DFT results

## substitutional B on the Al, Ga or In site at the In₀.₅Al₀.₅As/In₀.₅Ga₀.₅As(001) heterointerface, 1.44×10¹⁴/cm²
r2SCAN results
substitutional impurity energy on the indium site in the bulk region of In₀.₅Ga₀.₅As, referenced to the principal interface site: 0.02 eV
substitutional impurity energy on the gallium site in the bulk region of In₀.₅Ga₀.₅As, referenced to the principal interface site: 0.00 eV
energy on the Ga site in the eighth atomic layer of In₀.₅Ga₀.₅As relative to the main interface site: 0.00 eV
relative energy E_rel at the indium site in the 4th atomic plane of In₀.₅Ga₀.₅As (main interface site as reference): 0.03 eV
relative energy E_rel at the gallium site in the 4th atomic plane of In₀.₅Ga₀.₅As (main interface site as reference): 0.00 eV
relative energy (Ga site in the 2nd atomic layer of In₀.₅Ga₀.₅As vs. main interface site): 0.02 eV

## Pt_Ti at the Ti₅Si₃(101̄1)/Si(001) interface, 1.69×10¹⁴/cm²
r2SCAN results
remark: another sort of site lies lower; a nearly equal site gives another shift; the contact is strongly strained; an idealized interface; this method failed its lab check
substitutional impurity energy in the bulk of the silicon, referenced to the principal interfacial site: 1.65 eV
E(Si site, 2nd atomic layer of Si) − E(main interface site): -0.55 eV
total energy with the impurity replacing Si in the first atomic layer of Si minus that with it at the main interface site: -0.71 eV
relative energy when substituting for Ti in the first Ti₅Si₃ atomic layer (main interface site = 0): 0.00 eV
energy relative to the main interface site (Ti site, third atomic layer of Ti₅Si₃): 0.13 eV
relative energy E_rel at the titanium site in the 4th atomic plane of Ti₅Si₃ (main interface site as reference): 0.14 eV